Relaxed structures from a DFT study of a Si vacancy near the interface of HfO2/SiO2 on Si(110)

They can include metastable forms and reference structures, such as a clean host or a free molecule. Learned potentials proposed many of the starting structures, and made any amorphous part.

A periodic cell (H4Hf34O130Si121, charge -2), relaxed in r2SCAN:
289
Lattice="10.8885 0 0 0 11.549 0 -0.6497 0.8591 35.8661" pbc="T T T"
Si 2.414 5.857 0.189
Si 6.766 3.963 0.346
Si 8.03 6.001 0.274
Si 1.191 7.912 0.327
Si 6.72 7.978 0.272
Si 2.555 9.869 0.264
Si 7.922 10.038 0.348
Si 6.511 0.376 0.523
Si 2.6 2.137 0.475
Si 8.113 2.054 0.523
Si 1.239 0.232 0.57
Si 1.12 3.944 0.551
Si 3.937 5.967 2.099
Si 5.314 7.915 2.197
Si 3.895 9.808 2.234
Si 5.366 4.072 2.278
Si 9.345 5.981 2.267
Si 10.734 7.918 2.287
Si 9.34 9.857 2.276
Si 5.194 0.213 2.397
Si 9.441 2.107 2.425
Si 3.938 2.186 2.384
Si 10.774 0.179 2.463
Si 10.708 4.06 2.462
Si 2.603 5.991 4.141
Si 6.65 0.194 4.241
Si 6.666 4.078 4.243
Si 8.017 6.001 4.207
Si 1.2 7.897 4.217
Si 6.624 7.9 4.179
Si 2.574 9.806 4.212
Si 8.007 9.815 4.222
Si 1.248 0.197 4.331
Si 7.998 2.127 4.274
Si 2.552 2.168 4.285
Si 1.212 4.098 4.335
Si 5.286 0.211 6.144
Si 3.92 5.986 6.135
Si 9.364 6 6.138
Si 5.287 7.903 6.12
Si 3.94 9.824 6.144
Si 10.737 0.207 6.207
Si 3.937 2.149 6.182
Si 9.377 2.142 6.199
Si 5.297 4.071 6.165
Si 10.755 7.899 6.161
Si 9.375 9.821 6.155
Si 10.732 4.082 6.262
Si 6.649 0.218 8.048
Si 7.992 6.005 8.038
Si 1.231 0.209 8.1
Si 8.017 2.141 8.13
Si 2.58 2.151 8.109
Si 6.648 4.066 8.101
Si 2.586 5.962 8.123
Si 1.237 7.911 8.08
Si 6.609 7.913 8.062
Si 2.584 9.835 8.082
Si 7.996 9.828 8.076
Si 1.203 4.055 8.21
Si 9.434 6.008 9.875
Si 5.225 11.783 9.904
Si 9.422 2.093 10.039
Si 5.224 7.898 9.987
Si -0.133 7.951 9.983
Si 9.381 9.869 9.982
Si -0.096 11.751 10.015
Si 3.883 2.163 10.069
Si 5.347 4.026 10.075
Si 3.907 5.931 10.119
Si 3.889 9.866 10.061
Si -0.166 4.066 10.161
Si 8.171 5.989 11.8
Si 6.74 7.848 11.769
Si 6.592 11.762 11.76
Si 2.299 2.25 11.864
Si 6.975 3.979 11.859
Si 1.281 8.014 11.881
Si 7.972 9.85 11.883
Si 8.155 1.917 12.021
Si 2.442 5.962 12.049
Si 2.471 10.025 11.99
Si 0.943 0.303 12.097
Si 0.816 4.133 12.366
Si 9.863 5.897 13.393
Si 5.446 4.144 13.528
Si 5.135 0.455 13.571
Si 3.869 2.411 13.565
Si 5.374 7.992 13.624
Si -0.17 8.076 13.689
Si 4.102 9.927 13.723
Si 4.06 6.021 13.782
Si 9.332 10.086 13.828
Si 9.178 1.06 14.086
Si 0.148 2.578 14.382
H 9.149 5.464 14.636
H 5.972 0.714 14.746
O 6.337 8.229 14.947
O 1.236 1.512 15.093
O 3.422 2.869 15.136
O 5.742 4.05 15.208
O 0.661 7.95 15.166
O 3.594 5.544 15.343
O 8.644 9.478 15.258
O 8.147 1.223 15.437
O 3.859 9.634 15.363
O 0.017 3.747 15.62
O 0.678 10.483 15.659
Si 4.225 4.102 15.852
Si 7.188 9.19 15.899
O 6.599 10.677 16.217
Si 1.326 11.887 16.152
Si 0.799 9.012 16.348
Si 7.455 0.439 16.664
O 2.831 11.592 16.687
Si 3.392 10.07 16.819
Si -0.218 4.261 17.104
O 2.195 9.014 17.183
O 9.401 5.264 17.328
O 7.158 8.431 17.326
O 0.462 0.668 17.479
O 4.146 3.928 17.458
O -0.311 8.769 17.519
O 6.432 1.345 17.574
O 8.624 11.516 17.706
O 1.042 5.04 17.808
O 10.336 2.999 18.071
O 4.413 10 18.093
Si 0.409 1.829 18.563
O 7.059 5.874 18.631
Si 8.658 5.75 18.651
O 9.03 7.344 19.005
Si 10.453 8.181 19.001
Si 6.474 1.766 19.134
O 1.881 2.295 19.083
Hf 6.842 7.923 19.136
O 7.272 3.137 19.335
Hf 3.614 3.714 19.321
Si 1.239 5.599 19.342
O 0.685 7.127 19.456
Hf 9.109 11.138 19.53
O 4.757 7.937 19.64
Si 4.18 9.512 19.628
O 2.815 5.58 19.663
O 4.975 2.036 19.796
O -0.203 1.087 19.899
O 7.687 9.598 19.897
O 7.24 0.608 20.035
O 10.34 9.442 20.031
O 8.954 5.019 20.073
O 2.694 9.816 20.157
O 0.528 4.609 20.398
O 4.987 4.793 20.487
Hf 6.977 4.551 20.681
O 5.185 10.143 20.736
O 6.681 6.717 21
Hf 1.631 1.456 21.136
O 2.988 2.97 21.172
Hf 4.5 6.655 21.392
Hf 6.888 10.717 21.602
O 8.997 11.244 21.586
Hf 10.09 4.755 21.889
O 3.193 12.021 21.855
Hf 4.598 2.105 21.971
O 3.076 7.952 22.012
O 0.735 11.18 22.041
O 6.383 3.071 22.054
O 9.556 7.334 22.055
Hf 9.975 9.376 22.223
Hf 2.479 9.986 22.155
O 8.049 5.007 22.521
O 9.467 2.908 22.647
O 7.819 9.145 22.594
O 5.681 12.007 22.629
O 3.424 5.575 22.787
Hf 7.723 7.088 22.8
O 1.018 2.166 22.866
O 0.928 8.741 22.949
O 0.551 5.525 23.014
O 5.602 7.41 23.091
Hf 10.133 0.872 23.214
Hf 1.802 6.962 23.457
O 3.758 2.892 23.744
Hf 7.609 2.941 23.712
O 3.797 10.008 23.77
O 8.262 1.014 23.918
O 9.783 10.472 23.89
O 5.991 4.711 24.439
Hf 4.023 4.819 24.521
Hf 4.893 8.492 24.621
O 6.314 10.13 24.604
Hf 4.991 11.684 24.565
O 6.055 1.894 24.778
Hf 1.915 2.287 24.756
O 8.354 6.739 24.751
O 3.348 7.124 24.841
O 0.193 1.123 25.014
O 3.148 0.761 25.265
O 2.085 4.275 25.28
O 0.696 6.805 25.375
Hf 8.302 10.538 25.4
O 7.973 3.534 25.629
Hf 7.167 5.453 26.006
O 5.883 7.091 26.003
O 9.76 9.233 26.025
Hf 9.811 7.349 26.125
O 8.873 12.023 26.502
O 3.904 5.412 26.649
O 4.525 9.242 26.604
O 5.308 11.807 26.631
Hf 6.468 2.347 26.716
Hf 1.76 5.668 26.807
O 1.609 2.039 26.892
O 7.386 9.786 27.048
Hf -0.096 12.059 27.045
O 4.414 2.56 27.176
O 8.592 6.144 27.332
Hf 3.275 0.787 27.409
O 6.242 4.278 27.388
O 1.751 10.833 27.38
Hf 4.472 7.336 27.458
O 0.153 4.658 27.571
O 2.46 7.545 27.612
Hf 5.76 10.197 27.915
O -0.112 7.407 27.992
Hf 1.127 9.037 28.263
Hf 4.414 4.172 28.411
O -0.423 1.75 28.483
O 6.816 1.687 28.521
O 2.472 4.541 28.476
O -0.497 10.444 28.473
Hf 1.046 3.033 28.712
O 5.377 8.496 28.939
Hf 9.782 5.671 28.978
O 4.914 6.053 29.025
O 4.319 11.433 29.011
O 2.641 1.816 29.265
O 8.019 11.299 29.602
O 8.263 4.618 29.724
Si 9.48 10.627 29.811
Si 7.31 1.169 29.953
O 0.204 4.343 30.131
O 1.728 8.963 30.078
O 4.69 3.286 30.304
O 9.138 9.159 30.288
Hf 4.114 1.133 30.594
O 8.354 2.186 30.625
O 9.751 6.747 30.64
Hf 5.358 7.204 30.639
O 6.042 0.909 30.913
O -0.519 11.459 30.864
Si 8.179 3.737 31.07
O 7.223 7.497 31.068
Si 8.781 7.894 31.205
O 3.988 8.391 31.359
Si 2.393 8.47 31.492
O 0.419 2.295 31.598
Si 0.06 3.885 31.701
Si 5.19 4.031 31.713
O 4.82 5.578 31.703
O 6.79 3.894 31.872
O 1.803 7.015 31.887
Si -0.239 0.883 32.111
O 9.398 4.078 32.106
O 3.291 11.747 32.105
O 1.116 4.638 32.659
O 9.024 8.361 32.732
O 1.996 9.487 32.67
O 4.424 3.08 32.802
O 9.28 1.121 32.925
Si 2.277 11.01 33.136
O 0.855 11.764 33.072
Si 1.291 6.184 33.174
O -0.189 6.614 33.623
Si 9.594 7.688 34.072
Si 4.364 3.048 34.444
Si 8.979 1.159 34.511
O 2.272 6.412 34.458
O 2.746 10.949 34.69
O 8.159 2.501 34.918
O 2.82 3.059 34.917
O 5.131 4.403 34.925
O 8.418 6.905 34.851
H 5.174 8.814 34.939
O 8.201 11.334 34.898
O 5.057 1.681 34.981
O -0.598 8.833 34.974
O -0.476 1.264 35.207
H -0.472 4.637 35.272

A periodic cell (H4Hf34O130Si121, charge -2), relaxed in r2SCAN:
289
Lattice="10.8885 0 0 0 11.549 0 -0.6497 0.8591 35.8661" pbc="T T T"
Si 2.403 5.83 0.198
Si 8.024 5.971 0.312
Si 1.177 7.886 0.34
Si 6.712 7.947 0.298
Si 2.55 9.841 0.274
Si 6.761 3.935 0.384
Si 7.909 10.013 0.357
Si 6.496 0.352 0.539
Si 2.592 2.108 0.49
Si 1.233 0.198 0.604
Si 8.105 2.021 0.554
Si 1.109 3.913 0.559
Si 3.924 5.93 2.118
Si 5.304 7.877 2.223
Si 5.353 4.031 2.311
Si 9.338 5.945 2.307
Si 10.727 7.885 2.312
Si 3.882 9.77 2.259
Si 9.332 9.826 2.29
Si 5.183 0.175 2.422
Si 3.922 2.144 2.41
Si 10.776 0.139 2.513
Si 9.434 2.063 2.459
Si 10.699 4.019 2.475
Si 2.59 5.945 4.161
Si 8.005 5.956 4.25
Si 6.615 7.859 4.205
Si 7.999 9.774 4.238
Si 6.636 0.148 4.276
Si 2.54 2.116 4.319
Si 7.993 2.076 4.312
Si 1.2 4.048 4.349
Si 6.657 4.027 4.275
Si 1.185 7.854 4.25
Si 2.565 9.761 4.25
Si 1.234 0.148 4.401
Si 3.92 5.931 6.147
Si 5.279 7.853 6.147
Si 5.281 0.157 6.194
Si 3.923 2.085 6.219
Si 9.364 2.078 6.249
Si 5.29 4.006 6.197
Si 9.345 5.941 6.191
Si 10.73 7.852 6.196
Si 3.927 9.775 6.19
Si 9.356 9.777 6.181
Si 10.718 4.022 6.27
Si 10.733 11.698 6.305
Si 2.552 2.061 8.142
Si 6.63 3.972 8.142
Si 2.574 5.92 8.117
Si 7.969 5.925 8.103
Si 1.227 7.861 8.105
Si 6.607 7.853 8.084
Si 2.569 9.793 8.137
Si 7.984 9.771 8.101
Si 6.626 11.707 8.123
Si 8.031 2.06 8.203
Si 1.211 3.995 8.19
Si 1.18 11.692 8.257
Si 9.438 5.928 9.937
Si -0.143 7.872 10.008
Si 5.236 7.861 10.008
Si 9.391 9.811 9.983
Si 5.24 11.717 10.033
Si 9.452 2.006 10.117
Si 3.809 2.056 10.127
Si -0.155 3.992 10.123
Si 5.257 3.953 10.072
Si 3.915 5.892 10.086
Si 3.876 9.798 10.119
Si -0.072 11.639 10.284
Si 6.869 3.963 11.811
Si 8.098 5.942 11.813
Si 6.782 7.861 11.764
Si 1.243 7.788 11.92
Si 8.072 9.844 11.919
Si 6.675 11.767 11.88
Si 2.246 1.987 11.986
Si 2.548 5.868 12.043
Si 8.148 2.032 12.069
Si 2.485 9.774 12.081
Si 1.034 3.981 12.18
Si 0.979 11.517 12.641
Si 5.403 4.049 13.541
Si 5.122 0.382 13.624
Si 3.822 2.32 13.613
Si 5.515 7.962 13.671
Si 4.159 9.807 13.749
Si 9.699 9.99 13.664
Si 4.136 5.985 13.816
Si 9.295 5.954 13.814
Si -0.156 7.837 13.77
Si 10.381 3.861 14.11
Si 9.222 1.627 14.216
O 1.474 0.449 14.284
H 5.814 0.647 14.886
H 8.274 6.145 14.889
O 6.563 8.335 14.899
O 8.861 9.682 15.138
O 3.315 2.774 15.172
O 5.681 3.919 15.221
O 0.767 7.796 15.193
O 3.578 5.482 15.333
O 3.942 9.484 15.384
O 8.06 1.597 15.466
O 0.254 4.178 15.613
Si 4.158 4.021 15.845
Si 7.438 9.319 15.822
Si 1.362 11.671 15.838
O 0.508 10.298 15.995
O 6.808 10.781 16.165
Si 0.851 8.79 16.443
Si 7.518 0.622 16.627
O 2.78 11.417 16.619
O 0.651 1.217 16.786
Si 3.421 9.946 16.812
Si -0.071 4.463 17.14
O 2.287 8.834 17.207
O 7.403 8.535 17.259
O 9.498 5.397 17.376
O 4.108 3.926 17.453
O 6.405 1.385 17.564
O -0.225 8.384 17.578
O 8.732 11.74 17.645
O 1.151 5.22 17.929
O 10.49 3.135 18.013
O 4.47 9.985 18.064
Si 0.561 1.865 18.238
O 7.088 5.906 18.581
Si 8.679 5.769 18.685
O 1.977 2.283 18.958
Hf 6.892 7.972 19.029
Si 6.469 1.817 19.112
Si 10.462 8.116 19.129
O 9.007 7.346 19.153
O 7.275 3.181 19.32
Hf 3.614 3.74 19.317
O -0.028 0.928 19.484
Si 1.288 5.639 19.506
Hf 9.112 11.186 19.457
O 4.807 7.952 19.602
Si 4.21 9.515 19.603
O 4.971 2.082 19.776
O 2.87 5.655 19.811
O 0.653 7.113 19.773
O 7.675 9.657 19.83
O 7.241 0.653 19.993
O 10.338 9.488 19.984
O 8.984 4.994 20.079
O 2.71 9.798 20.099
O 0.587 4.524 20.437
O 5.012 4.782 20.489
Hf 6.991 4.568 20.7
O 5.179 10.171 20.726
Hf 1.612 1.452 21
O 6.699 6.73 20.965
O 2.954 2.975 21.125
Hf 4.495 6.659 21.332
Hf 6.89 10.771 21.55
O 9.032 11.331 21.512
O 3.175 12.04 21.74
Hf 4.575 2.125 21.935
Hf 10.104 4.713 21.892
O 6.382 3.08 22.046
O 3.091 7.976 21.986
O 0.721 11.204 21.953
O 9.563 7.428 22.056
Hf 2.491 10.006 22.096
Hf 9.99 9.438 22.183
O 8.072 5.038 22.52
O 7.809 9.217 22.538
O 9.454 2.899 22.633
O 5.655 12.035 22.602
O 1.013 2.15 22.782
O 3.418 5.601 22.765
Hf 7.728 7.141 22.754
O 0.945 8.791 22.914
O 0.533 5.563 22.994
O 5.608 7.432 23.063
Hf 10.137 0.89 23.183
Hf 1.798 6.999 23.42
O 3.747 2.906 23.701
Hf 7.591 2.938 23.71
O 3.792 10.04 23.725
O 8.248 1.012 23.888
O 9.785 10.501 23.858
O 5.975 4.71 24.421
Hf 4.01 4.838 24.49
Hf 4.978 11.699 24.541
Hf 4.883 8.51 24.578
O 6.299 10.148 24.59
Hf 1.898 2.301 24.698
O 8.329 6.776 24.725
O 6.052 1.903 24.773
O 3.33 7.15 24.815
O 0.185 1.151 24.982
O 3.131 0.786 25.229
O 2.07 4.285 25.24
O 0.679 6.828 25.351
Hf 8.288 10.565 25.372
O 7.962 3.549 25.617
Hf 7.151 5.476 25.974
O 5.862 7.106 25.974
O 9.741 9.26 25.996
Hf 9.793 7.373 26.096
O 8.871 12.046 26.472
O 3.886 5.425 26.62
O 4.505 9.255 26.569
O 5.271 11.824 26.61
Hf 6.455 2.369 26.711
Hf 1.746 5.681 26.769
O 1.596 2.06 26.86
O 7.37 9.834 27.031
Hf -0.106 12.077 27.023
O 4.406 2.577 27.173
O 8.578 6.159 27.303
Hf 3.254 0.809 27.381
O 6.229 4.301 27.372
Hf 4.448 7.355 27.425
O 1.734 10.849 27.355
O 0.139 4.682 27.546
O 2.435 7.556 27.585
Hf 5.728 10.215 27.883
O -0.145 7.439 27.976
Hf 1.109 9.052 28.248
Hf 4.399 4.194 28.399
O 2.458 4.561 28.448
O 6.825 1.676 28.498
O -0.434 1.766 28.46
O -0.505 10.467 28.472
Hf 1.033 3.053 28.681
O 5.344 8.516 28.911
Hf 9.764 5.689 28.954
O 4.894 6.076 29
O 4.293 11.448 28.989
O 2.621 1.835 29.245
O 8.028 11.305 29.628
O 8.25 4.626 29.701
Si 9.496 10.651 29.826
Si 7.305 1.174 29.943
O 0.191 4.353 30.11
O 1.717 8.968 30.062
O 4.666 3.302 30.301
O 9.194 9.186 30.341
Hf 4.093 1.144 30.574
O 8.34 2.197 30.621
O 9.729 6.752 30.626
Hf 5.343 7.227 30.612
O 6.022 0.924 30.887
O -0.498 11.496 30.866
O 7.21 7.546 31.019
Si 8.167 3.752 31.053
Si 8.773 7.905 31.206
O 3.974 8.406 31.348
Si 2.379 8.489 31.482
O 0.411 2.319 31.609
Si 0.049 3.906 31.683
Si 5.177 4.048 31.708
O 4.817 5.599 31.684
O 6.779 3.91 31.855
O 1.788 7.041 31.899
Si -0.236 0.907 32.126
O 9.386 4.1 32.087
O 3.289 11.773 32.109
O 1.111 4.655 32.639
O 1.982 9.517 32.651
O 4.425 3.106 32.816
O 8.977 8.317 32.755
O 9.283 1.127 32.947
Si 2.275 11.03 33.14
O 0.86 11.798 33.093
Si 1.283 6.192 33.175
O -0.199 6.603 33.636
Si 9.573 7.662 34.092
Si 8.965 1.135 34.531
Si 4.362 3.044 34.458
O 2.262 6.401 34.465
O 2.737 10.937 34.699
O 8.154 2.479 34.948
O 2.817 3.043 34.935
O 8.418 6.869 34.893
O 8.17 11.312 34.895
O 5.051 1.672 34.995
O 5.127 4.392 34.958
O -0.618 8.811 34.992
H 5.165 8.772 34.966
O -0.505 1.207 35.26
H -0.478 4.603 35.276

A periodic cell (H4Hf34O130Si121, charge -2), relaxed in r2SCAN:
289
Lattice="10.8885 0 0 0 11.549 0 -0.6497 0.8591 35.8661" pbc="T T T"
Si 2.466 5.905 0.178
Si 8.079 6.052 0.327
Si 1.23 7.956 0.327
Si 6.792 8.043 0.296
Si 2.595 9.915 0.266
Si 6.819 4.016 0.373
Si 7.992 10.102 0.384
Si 8.179 2.115 0.538
Si 2.659 2.193 0.515
Si 1.294 0.291 0.571
Si 6.576 0.439 0.554
Si 1.177 3.997 0.571
Si 4 6.034 2.097
Si 5.382 7.981 2.214
Si 3.955 9.87 2.243
Si 5.428 4.136 2.303
Si 9.408 6.046 2.312
Si 10.8 7.981 2.315
Si 9.408 9.923 2.316
Si 5.265 0.271 2.434
Si 4.011 2.244 2.414
Si 9.509 2.168 2.441
Si -0.043 0.241 2.474
Si 10.772 4.125 2.481
Si 2.679 6.066 4.149
Si 6.7 7.974 4.198
Si 2.654 9.876 4.239
Si 1.326 0.266 4.34
Si 6.724 0.259 4.287
Si 2.633 2.232 4.313
Si 8.074 2.193 4.295
Si 6.744 4.149 4.26
Si 1.294 4.164 4.34
Si 8.093 6.075 4.256
Si 1.273 7.972 4.251
Si 8.085 9.885 4.271
Si 4.011 6.07 6.134
Si 5.38 7.985 6.143
Si -0.062 0.277 6.223
Si 5.378 0.279 6.207
Si 4.03 2.218 6.205
Si 9.462 2.209 6.216
Si 5.383 4.148 6.18
Si 9.46 6.075 6.183
Si -0.051 7.986 6.213
Si 4.022 9.899 6.182
Si 9.453 9.901 6.216
Si -0.065 4.151 6.262
Si 1.312 0.285 8.12
Si 6.731 0.289 8.136
Si 2.679 2.21 8.126
Si 6.749 4.141 8.105
Si 2.678 6.073 8.112
Si 8.095 6.08 8.09
Si 1.324 8.009 8.139
Si 6.726 7.997 8.072
Si 2.688 9.924 8.141
Si 8.113 2.21 8.158
Si 1.324 4.141 8.181
Si 8.102 9.913 8.166
Si 9.543 6.086 9.944
Si 0.012 0.292 10.046
Si 5.397 4.129 10.033
Si 5.384 8.019 10.004
Si 5.377 0.295 10.067
Si 3.994 2.229 10.081
Si 9.52 2.188 10.06
Si -0.059 4.145 10.099
Si 4.042 6.055 10.066
Si -0.033 8.026 10.073
Si 3.992 9.93 10.139
Si 9.501 9.963 10.092
Si 6.972 4.107 11.798
Si 8.2 6.083 11.819
Si 6.926 8.036 11.786
Si 6.821 0.376 11.93
Si 2.409 2.192 11.857
Si 2.619 6.014 11.989
Si 1.357 7.974 11.999
Si 1.046 0.32 12.123
Si 8.285 2.198 12.056
Si 2.55 10.02 12.067
Si 8.261 10.027 12.127
Si 1.12 4.124 12.153
Si 5.479 4.167 13.512
Si 5.247 0.543 13.649
Si 3.909 2.435 13.557
Si 5.513 8.041 13.591
Si 4.258 9.978 13.735
Si 9.387 5.968 13.819
Si 4.17 6.075 13.752
Si -0.01 7.764 13.895
Si 9.391 1.71 14.136
Si 10.47 3.897 14.094
Si 9.71 9.727 14.134
O -0.013 10.753 14.793
H 5.871 0.9 14.931
H 8.386 6.197 14.902
O 6.518 8.255 14.883
O 3.351 2.879 15.096
O 5.714 4.034 15.201
O 3.602 5.587 15.273
O 0.761 7.738 15.401
O 4.214 9.616 15.384
O 8.272 1.508 15.459
O 8.832 9.299 15.474
O 0.28 4.158 15.65
Si 4.174 4.125 15.789
Si 7.276 9.213 15.911
O 6.841 10.772 16.016
O 2.342 11.023 16.236
Si 0.718 11.052 16.189
Si 7.59 0.564 16.574
Si 3.384 9.867 16.705
O 0.402 0.911 16.87
Si 0.973 8.368 16.852
O 2.557 8.532 17.121
Si -0.17 4.308 17.166
O 0.266 9.82 17.161
O 9.384 5.231 17.347
O 4.083 3.994 17.394
O 7.028 8.521 17.354
O 6.483 1.347 17.509
O 8.704 11.55 17.647
O 10.342 2.936 17.938
O 0.357 7.513 18.049
O 4.278 10.171 18.044
O 1 4.941 18.12
Si 0.448 1.714 18.249
O 6.999 5.824 18.6
Si 8.591 5.67 18.651
O 1.903 2.16 18.872
Si 6.487 1.728 19.077
O 8.948 7.259 19.056
Hf 6.781 7.874 19.136
Hf 3.611 3.644 19.238
O 7.262 3.103 19.334
Si 10.48 7.73 19.429
Hf 9.131 10.969 19.437
O -0.103 0.831 19.546
Si 4.127 9.546 19.547
O 4.691 7.956 19.559
O 4.963 1.998 19.709
Si 1.121 5.226 19.72
O 7.248 0.548 19.946
O 2.699 5.449 19.915
O 7.692 9.514 19.893
O 8.927 4.936 20.065
O 10.379 9.215 20.073
O 2.639 9.767 20.109
O 0.298 6.536 20.304
O 4.95 4.755 20.381
O 0.49 3.98 20.569
O 5.172 10.168 20.62
Hf 6.913 4.507 20.677
Hf 1.499 1.494 20.995
O 6.584 6.678 20.982
O 2.936 2.912 21.052
Hf 4.365 6.604 21.313
Hf 6.852 10.73 21.532
O 8.992 11.205 21.484
O 3.063 12.011 21.724
Hf 4.503 2.039 21.901
Hf 10.003 4.679 21.91
O 6.288 3.031 22.027
O 2.968 7.915 21.956
O 0.633 11.178 21.984
O 9.425 7.368 22.117
Hf 2.372 9.985 22.088
Hf 9.886 9.37 22.25
O 7.959 4.983 22.505
O 7.702 9.175 22.609
O 5.579 11.956 22.584
O 9.381 2.879 22.691
O 3.363 5.538 22.747
O 0.955 2.113 22.815
Hf 7.597 7.078 22.803
O 0.851 8.738 22.943
O 0.48 5.479 22.992
O 5.485 7.396 23.052
Hf 10.075 0.85 23.197
Hf 1.712 6.944 23.411
O 3.689 2.847 23.67
Hf 7.502 2.895 23.701
O 3.694 9.992 23.704
O 8.147 0.949 23.82
O 9.722 10.484 23.892
O 5.918 4.662 24.425
Hf 3.953 4.782 24.476
Hf 4.887 11.659 24.527
Hf 4.779 8.473 24.577
O 6.187 10.101 24.624
Hf 1.832 2.266 24.693
O 8.26 6.674 24.734
O 5.982 1.843 24.772
O 3.245 7.082 24.804
O 0.109 1.133 24.991
O 3.049 0.745 25.224
O 2.027 4.245 25.232
O 0.611 6.781 25.344
Hf 8.184 10.532 25.367
O 7.886 3.49 25.615
Hf 7.082 5.416 25.999
O 5.802 7.068 25.965
O 9.579 9.174 25.958
Hf 9.72 7.303 26.098
O 8.802 12.024 26.443
O 3.85 5.38 26.614
O 4.414 9.205 26.57
O 5.171 11.786 26.6
Hf 6.394 2.308 26.711
Hf 1.707 5.648 26.751
O 1.531 2.037 26.862
Hf -0.181 12.068 27.021
O 7.296 9.863 27.065
O 4.35 2.544 27.169
O 8.513 6.114 27.319
O 1.676 10.821 27.344
Hf 3.183 0.786 27.378
O 6.186 4.235 27.4
Hf 4.399 7.307 27.427
O 0.092 4.676 27.543
O 2.378 7.512 27.583
Hf 5.631 10.19 27.876
O -0.216 7.442 27.976
Hf 1.07 9.028 28.247
Hf 4.347 4.159 28.403
O 2.409 4.538 28.438
O 10.337 10.454 28.448
O 6.775 1.583 28.485
O -0.502 1.765 28.453
Hf 0.982 3.037 28.683
O 5.3 8.477 28.896
Hf 9.732 5.686 28.965
O 4.862 6.039 29.001
O 4.23 11.425 28.99
O 2.581 1.833 29.239
O 8.224 4.618 29.707
O 8.015 11.273 29.68
Si 9.491 10.64 29.83
Si 7.275 1.139 29.945
O 0.168 4.362 30.107
O 1.714 8.97 30.051
O 4.641 3.291 30.311
O 9.243 9.167 30.346
Hf 4.068 1.138 30.559
O 8.303 2.184 30.598
Hf 5.34 7.217 30.602
O 9.702 6.729 30.652
O -0.484 11.501 30.843
O 5.99 0.904 30.889
O 7.201 7.578 31.016
Si 8.152 3.734 31.051
Si 8.769 7.907 31.217
O 3.979 8.405 31.335
Si 2.384 8.489 31.468
O 0.43 2.325 31.58
Si 0.044 3.91 31.68
Si 5.171 4.047 31.707
O 4.816 5.598 31.68
O 6.771 3.9 31.858
O 1.798 7.035 31.87
Si -0.221 0.913 32.102
O 9.377 4.071 32.083
O 3.282 11.77 32.092
O 1.098 4.666 32.639
O 1.992 9.509 32.646
O 4.432 3.129 32.836
O 8.978 8.342 32.761
O 9.304 1.158 32.928
Si 2.278 11.027 33.127
O 0.861 11.789 33.072
Si 1.298 6.207 33.163
O -0.173 6.645 33.626
Si 9.613 7.712 34.092
O 2.291 6.439 34.439
Si 9.038 1.221 34.522
Si 4.411 3.106 34.474
O 2.765 10.968 34.676
O 8.211 2.559 34.927
O 5.187 4.459 34.949
O 8.475 6.921 34.913
O 8.283 11.394 34.943
O 5.103 1.741 35.021
O 2.87 3.126 34.956
O -0.564 8.867 34.975
H 5.25 8.879 34.96
O -0.407 1.355 35.198
H -0.405 4.675 35.287
